Calculated properties

Crystal & Symmetry & Case & Functional & Remark & Result \\
\hline
α-Ga2O3:H (R-3c) with H_O on 2.08% of O sites, 1.3×10²¹ cm⁻³ & - & periodic array of neutral dopants, at the undoped r2SCAN lattice, no spin-orbit coupling & TASK on r2SCAN geometries & the same calculation in HSE06 missed its lab check & optical effective mass along c (undoped host with as many electrons in rigid bands) 0.465 m_e; optical effective mass perpendicular to c (undoped host with as many electrons in rigid bands) 0.438 m_e \\
fluorinated wurtzite ZnO(0001), with 5.6 bridging F per nm² & - & C atom (in C2H3O2; bonded to 2 O and C) of reacted acetic acid (split into C2H3O2 (on Zn) and H (on F)), coverage 0.92 per nm² & r2SCAN+rVV10 & the slab has an unscreened polarization field; other products may be lower & shortest bond length C-O 1.26 Å; longest bond length C-O 1.29 Å; bond length C-C 1.49 Å; height above the adsorbate-free surface's top heavy atom 1.1 Å \\
the reaction Rh(acac)3* → Rh(CH3C(O)CC(CH3)O)(acac)2* + H* on Al/Rh-terminated RhAl(110) & - & acac: acetylacetonate & rev-vdW-DF2 & the barrier may be far too high, as the path may not begin at the reactant's lowest pose & C-H distance in the transition state (breaking bond) 1.51 Å; magnitude of the transition state's imaginary frequency (rigid slab) 652 cm-1; net Bader charge on the adsorbate in the transition state -1.90 e; zero-point correction to the forward barrier -0.17 eV \\
monoclinic (P21/c) HfO2 with Si on 6.25% of the cation sites and Ti on 6.25% of the cation sites & - & stress-free, one quasi-random Hf28Si2Ti2O64 cell & r2SCAN+rVV10 & not checked against measurements; a more distorted form of the stress-free monoclinic phase is lower & Hill bulk modulus 199 GPa; Hill shear modulus 87 GPa \\
pristine (111) facet of Al & - & ordered monolayer of the phosphonic acid C18H39O3P (R-PO(OH)2 → RPO3H* + ½ H2, R = octadecyl), 3.63 molecules per nm², 1 per cell & rev-vdW-DF2 & this kind of calculation missed its lab check & monolayer thickness (from the uncoated surface's top atom to the molecules', not counting H) 17.5 Å \\
amorphous In-Ga-Zn oxide (In:Ga:Zn = 2:1:2) & - & O atom (of a hydroxyl; neighbours Ga at 2.00 Å (which has 5 O), In at 2.13 Å (5 O), In at 2.47 Å (5 O); H at 1.000 Å; 1.0 Å from the defect) at interstitial H (charge +1; as a hydroxyl; nearest metals Zn at 2.5 Å, Ga at 2.5 Å, Zn at 2.5 Å, In at 2.7 Å and In at 2.7 Å) & r2SCAN with a full core hole & such values missed their lab check; a learned potential made the glass; includes a lasting rearrangement of the glass & shift of the onset of the O K-edge absorption (relative to the same atom without the defect) 1.56 eV; shift of the centroid of the O K-edge absorption (relative to the same atom without the defect) 1.14 eV \\
Mg1 O1 & - & Nb(Mg) center, net spin 0 μB at charge +3 and 1 μB at charge +2 & DFT-HSE06 & the carrier changes its orbital on the way; from an extrapolated curve; such barriers missed their lab check, and real ones can be far lower & classical capture barrier from the configuration-coordinate curves (electron capture at charge +3) 1.43 eV \\
surface of amorphous HfO2, initially bare, where 2.5 O per nm² are each replaced by 2 Cl & - & recoil ejection of HfCl from the surface, kick along the outward normal to the group HfCl as a whole with ligands that it shared with its neighbours, which has 3 Hf-O, 3 Hf-Cl and 1 Cl-Hf bonds to the surface and whose Hf lies 3.63 Å below the highest atom, 1.19 nm² cell at 0 K, one trajectory after a recoil of 19.79 eV & r2SCAN molecular dynamics & may be off, as the trajectory didn't conserve energy well; a learned potential made the glass & gain in potential energy (at 410.27 fs) 11.65 eV; gain in potential energy (at 452.27 fs) 12.73 eV; gain in potential energy (at 506.12 fs) 12.50 eV \\
non-crystalline HfO2 layer over a non-crystalline InGa3Zn2O8 underlayer & - & Hf atom (bonded to 5 O at 1.94 to 2.41 Å and 1 F at 1.99 Å; bonded to the added F; 0.6 Å into the amorphous HfO2 from the interface) at an O vacancy with added F (charge +1; 1.1 Å into the amorphous InGa3Zn2O8 from the interface) in a stack & HSE06 ΔSCF & atoms' shifts narrowly missed their lab check; one small model of the interface; includes a wider rearrangement of the stack; the frozen core made Hf's shifts 21% too large in test molecules & core-level Hf 4f binding-energy shift (relative to the same atom without the defect) -0.35 eV \\
the gas-phase dissociation Ti(NMe2)3(O2CH) → Ti(NMe2)2(O2CH) + NMe2 & - & - & r2SCAN-D4//ωB97X-D3(BJ) & not checked against measurements & bond dissociation energy at 0 K 3.03 eV \\
otherwise clean AlAs(110) & - & reaction In(CH3)2* → InCH3* + CH3* (decomposition of an adsorbed fragment; the group's CH3 moves to a surface Al atom that is three or more bonds from its site, and its In atom bonds to a surface As atom that is two bonds from its site) at two bonded surface atoms (Al-CH3 and As-In(CH3)2), 1.36 nm² cell & HSE06-D3(BJ)//r2SCAN+rVV10 & r2SCAN+rVV10 missed its lab check on barriers & activation barrier 0.23 eV; reverse barrier 0.20 eV \\
gas-phase oxidative addition TaHCp2 + NH3 → TaH2(NH2)Cp2 & - & - & ωB97M-V//ωB97X-D3(BJ) & this method missed its lab check on activation energies; strong spin-orbit coupling is left out & activation enthalpy at 298 K (from separated reactants, triplet path) 125.9 kJ/mol \\
reaction MoCl4(g) + 2 SiH3Cl(g) → MoSi2(s) + 6 HCl(g) & - & - & CCSD(T) with measured sublimation enthalpies and rev-vdW-DF2's formation energy of the solid & - & reaction enthalpy at 298 K -1.13 eV \\
amorphous ternary oxide containing gallium and zinc in a mole ratio of 2 to 1 & - & Ga atom (bonded to 4 O; to 5 O without the defect; 2.38 Å from the defect) at an O vacancy (charge 0; the missing O was bonded to 2 Ga and 1 Zn; nearest metals Ga at 1.7 Å, Zn at 1.7 Å, Ga at 2.4 Å, Ga at 3.2 Å and Ga at 3.5 Å) & HSE06 on r2SCAN geometries & such values missed their lab check; a learned potential made the glass & quadrupole coupling C_Q of ⁷¹Ga -16.1 MHz \\
ceria (CeO2) & - & Zr(Ce) center & DFT-HSE06 & - & lowest stable charge 0.00 e \\
the gas-phase ligand exchange Ru(CH2CHCH2)2(cod) + BH3 → RuH(CH2CHCH2)(cod) + BH2CH2CHCH2 & - & cod: 1,5-cyclooctadiene & PW6B95-D3(BJ)//ωB97X-D3(BJ) & not checked against measurements; one step's saddle wasn't found in DFT & transition-state enthalpy at 298 K (relative to the separated reactants, singlet path, step 1 of 2) 31.1 kJ/mol \\
gas-phase ligand-exchange reaction MoH(O)2F + SiH4 → MoH2(O)2 + SiH3F & - & - & ωB97M-V//ωB97X-D3(BJ) & - & Eckart tunneling factor at the highest transition state (100 °C) 1.1; Eckart tunneling factor at the highest transition state (200 °C) 1; Eckart tunneling factor at the highest transition state (300 °C) 1; Eckart tunneling factor at the highest transition state (400 °C) 1 \\
otherwise unpassivated InAs(110) surface & - & reaction C2H5* → H* + C2H4(g) (β-hydride elimination; the group's β H atom goes to a surface As atom that is three or more bonds from its site) at two bonded surface atoms (In-C2H5 and bare As), 1.57 nm² cell & transition-state theory on rev-vdW-DF2//r2SCAN+rVV10 & not checked against measurements & log10 of the rate constant of crossing the barrier in s⁻¹ (from the start of the path, 400 °C) 4.1; log10 of the rate constant of crossing the barrier in s⁻¹ (from the start of the path, 550 °C) 5.7; log10 of the rate constant of crossing the barrier in s⁻¹ (from the start of the path, 700 °C) 6.8 \\
an O vacancy near the interface of orthorhombic Hf0.5Zr0.5O2(100) on amorphous SiO2 & - & 1.8 Å into the orthorhombic Hf0.5Zr0.5O2 from interface 2 & DFT-r2SCAN & one site in one model; shallow levels aren't counted & stable charge with the Fermi level at the VBM of orthorhombic Hf0.5Zr0.5O2 2 e; stable charge with the Fermi level at the CBM of orthorhombic Hf0.5Zr0.5O2 -2 e \\
borophosphosilicate glass with three B and two P to 14 Si (modelled as Si28B6P4O75) & - & reaction Si-O + CH3OH → Si-OCH3 + H-O of one molecule with one Si-O bond, at one 1.63 Å bond picked for a low transition state, with the attacked Si bonded to 4 O, and the leaving O to 1 P and 1 Si at an angle of 151° to the bond & PBE0-D3(BJ) on r2SCAN+rVV10 geometries & barely checked against measurements; the glass is a bond-switching model; probably about 0.2 eV too low, to judge by coupled cluster on molecules & transition-state energy (relative to the free gas and the empty glass) 0.27 eV; activation barrier (from the molecule's lowest state beside the bond) 0.82 eV \\
a-InGaZnO4 at a surface coverage of 6.9 OH/nm² & - & reaction O-SiH(NMe2)2* + H2O → O-SiH(NMe2)(OH)* + HNMe2 (co-reactant's ligand exchange; following O-H* + SiH(NMe2)3 → O-SiH(NMe2)2* + HNMe2; the grafted Si is bonded to one O of the surface), 1.16 nm² cell & r2SCAN+rVV10 & one patch of a glass that a learned potential made & zero-point correction to the activation barrier (from the adsorbed state) 0.05 eV; zero-point correction to the transition-state energy (relative to the separated reactants) 0.15 eV; zero-point correction to the adsorption energy before reaction 0.11 eV; zero-point correction to the reaction energy (from the separated reactants to the separated products) 0.07 eV \\
amorphous ternary oxide containing gallium and zinc in a mole ratio of 1 to 2 & - & O atom (bonded to 3 Zn; 3.69 Å from the defect) at interstitial H (charge -1; as a hydroxyl; nearest metals Zn at 2.5 Å, Ga at 2.5 Å, Zn at 2.6 Å, Zn at 2.7 Å and Zn at 3.0 Å) & LAK on r2SCAN geometries & such values missed their lab check; a learned potential made the glass; metals trap two of the electrons, and in HSE06 such forms are almost never as stable as charge +1; includes a lasting rearrangement of the glass & quadrupole coupling C_Q of ¹⁷O 4.60 MHz \\
amorphous phase of In-Ga-Zn-O with 3:1:1 cation stoichiometry & - & O atom (neighbours Ga at 1.91 Å (which has 3 O), Zn at 1.95 Å (4 O), In at 2.16 Å (6 O); 2.86 Å from the defect) at an O vacancy with one H 2.2 Å away (charge 0; as H on metal; the missing O was bonded to 2 In and 1 Ga; the metals nearest to the vacant site are In at 1.7 Å, Ga at 1.9 Å, In at 2.9 Å, Zn at 3.2 Å and In at 3.4 Å) & DFT-r2SCAN & not checked against measurements; a learned potential made the glass; it may ionize in a larger cell; this form is never the stable one in HSE06 & isotropic ¹⁷O hyperfine coupling -97.0 MHz; principal ¹⁷O hyperfine value (smallest in size) -81.0 MHz; principal ¹⁷O hyperfine value (middle in size) -82.0 MHz; principal ¹⁷O hyperfine value (largest in size) -126 MHz \\
GaN(10-10) (one OH per top Ga, one H per top N) after HCl adsorption of 4.1 nm⁻² & - & removal of one surface atom as NH3(g), 0.99 nm² cell & r2SCAN+rVV10 & not checked against measurements; a rebuilt layer, which a real surface needn't reach; an upper bound & removal energy (at the easiest site found, with any ligands taken from the surface) 1.78 eV \\
bare Ir(111) & - & Cl atom (bonded to W, and to Ir of the surface; Cl-W 2.55 Å, Cl-surface Ir 2.40 Å; one of 2 alike) of intact adsorbed WOCl4, coverage 0.98 per nm² & r2SCAN ΔSCF on r2SCAN+rVV10 geometries & its lab check passed, but had no case like this; partly dissociated, with a bond stretched by over 18%; at best metastable, as a reacted form is lower & core-level Cl 2p3/2 binding energy (from the Fermi level, calibrated to one measured line) 198.18 eV \\
layered hexagonal (held flat) Al0.75Sc0.25N with Be on 2.08% of the cation sites and O on 2.08% of the anion sites & - & stress-free, one quasi-random Al35Sc12BeN47O cell & r2SCAN+rVV10 & not checked against measurements & energy relative to the wurtzite phase 116.9 meV per formula unit \\
the reaction H2* → 2 H* on Si-terminated IrSi(011) (axes b < a < c) precovered with 12.7 H per nm² & - & 1.57 nm² cell & rev-vdW-DF2 & not checked against measurements & reaction energy (each species adsorbed separately) -0.46 eV \\
the aqueous oxidation of the Ge-Si bond of Ge(SiH3)(OH)F-SiH3 (a cluster model of SiGe) by H2O2 & - & 3 further explicit waters, etchant at 1 mol/L, multistep oxidation & PBE0-D3(BJ)/SMD//B3LYP-D4 & this method missed its lab check; no saddle was found, so a constrained structure stands in for it & Gibbs energy of the first transition state relative to the separated reactants (Si-O forms and 2 H transfers, 25 °C) 67.8 kJ/mol \\
Q³ α-cristobalite SiO2(101) surface (4.9 SiOH nm⁻²) & - & band of the umbrella of CH3 bonded to N (4 modes per cell) at the reacting site after the step O-SiMe3* + SiH(NMe2)3 → O-SiH(NMe2)2* + SiMe3(NMe2) (earlier: SiMe3(NMe2) binds at O-H and loses NMe2 as HNMe2), 1.6 nm² cell & r2SCAN+rVV10 & not checked against measurements; the product may have lower forms & infrared intensity (per cell, field normal to the surface) 0.4 km/mol \\
θ-Al2O3 & C2/m & Mg(Al)–H(i) pair, charge -1, spin 1/2, on the Al site with 6 O at a mean 1.93 Å, about C1 symmetry, nucleus: Mg with 6 O at 1.97 to 2.12 Å, part of the defect, 2.52 Å from the atom with the most spin & DD-PBE0 on HSE06 geometries & this charge is never the stable one & quadrupole coupling eQVzz/h of ²⁵Mg 5.54 MHz; net spin on the atom (in its Voronoi cell) -0.002 electrons \\
(0001)-oriented hexagonal La2O3 with a hydroxylated surface carrying 10.0 OH sites per nm² & - & surface O atom (bonded to H and 2 La, and to Zr of the adsorbate; level with the adsorbate-free surface's top heavy atom) beside the adsorbed product of the step O-Zr(NMe2)3* + H2O → O-Zr(NMe2)2(OH)* + HNMe2 (earlier: Zr(NMe2)4 binds at O-H and loses NMe2 as HNMe2), coverage 0.83 per nm² & HSE06 ΔSCF on r2SCAN+rVV10 geometries & its lab check passed, but had no case like this; one of several forms of this termination; the surface is metastable, as it has a lower form; the product may have lower forms; a little less sure, as it converged slowly & core-level O 1s binding energy (from the vacuum level of the adsorbate-free surface, calibrated to one measured line) 534.71 eV \\
prereaction complex for the ligand exchange InHCl2(g) + AlH3(g) → InH2Cl(g) + AlH2Cl(g) & - & singlet & ωB97X-D3(BJ) & - & entropy at 298 K and 1 bar relative to the separated reactants -149.4 J/(mol K); In-Al distance (additional bond between the two reactants) 2.71 Å; In-Al Mayer bond order (additional bond between the two reactants) 0.34; H-Al distance (additional bond between the two reactants) 1.77 Å; H-Al Mayer bond order (additional bond between the two reactants) 0.51; total Hirshfeld charge on the first reactant's atoms -0.01 e \\